Simulation summary

Task: estimate the DFT (PBEsol) result for orthorhombic BiFeO3(100) (slab thickness = 5.5 Å) (remark: not the ground state; doubtful).
Answer: work function Φ 4.31 eV
In experiments on BiFeO3 (R3c), the work function is 4.8 eV.

Task: estimate the hybrid DFT (HSE06) result for a (101)-oriented film of MgTi2Ir2 (around 11 Å in thickness, indices relative to the ordered structure's axes, outermost Ir exchanged for Ru).
Answer: work function Φ 3.67 eV

Q: What does hybrid DFT (HSE06) give for SnTe2(11-20) (P-3m1) (slab thickness = 10.7 Å)?
A: The work function Φ is 4.87 eV.

Task: estimate the TASK result for IrB(100) (Cmcm) (slab thickness = 10.1 Å).
Answer: work function Φ 4.60 eV

Task: estimate the DFT (r2SCAN) result for a (10-10)-oriented film of Ca3IrAl3Si2 (around 12 Å in thickness, indices relative to the ordered structure's axes, outermost Ca exchanged for Sr).
Answer: work function Φ 2.43 eV

Q: What does HISS give for Y3Ni2Zn(101) (P4/mmm) (slab thickness = 12.9 Å)?
A: The work function Φ is 3.45 eV.

Task: estimate the DFT (r2SCAN) result for MgCu4P2(001) (P4_2/mnm) (slab thickness = 5.6 Å).
Answer: work function Φ 5.05 eV

Q: What does DFT (r2SCAN) give for the (010) surface of Au4InSn2 (Pbam) (10.4 Å film)?
A: The work function Φ is 4.47 eV.

Q: What does DFT (r2SCAN) give for Mg3Ga2Al(010) (Ibam) (slab thickness = 14.2 Å) (remark: doubtful)?
A: The work function Φ is 3.49 eV.

Task: estimate the hybrid DFT (HSE06) result for LaAu4(001) (I4/mmm) (slab thickness = 4.8 Å) (remark: doubtful).
Answer: work function Φ 3.97 eV

Task: estimate the vdW-DF3-opt2 result for Ta5Mo4Pt(110) (P4/mmm) (slab thickness = 9.1 Å).
Answer: work function Φ 4.82 eV

Task: estimate the DFT (LDA) result for NiAgCu2(11-20) (R-3m) (slab thickness = 6.6 Å).
Answer: work function Φ 4.45 eV

Q: What does hybrid DFT (HSE06) give for La2Ni2Ga(100) (P4/mbm) (slab thickness = 3.6 Å) (remark: doubtful)?
A: The work function Φ is 2.41 eV.

Q: What does DFT (LDA) give for the (100) surface of Mo2Sb3 (C2/m) (5.9 Å film)?
A: The work function Φ is 5.13 eV.

Task: estimate the DFT (PBEsol) result for the (11-20) surface of V2CoNi2Si4 (P3m1) (5.6 Å film).
Answer: work function Φ 4.52 eV

Task: estimate the hybrid DFT (HSE06) result for the (110) surface of HfTi3C2N2 (P4mm) (10.9 Å film).
Answer: work function Φ 3.11 eV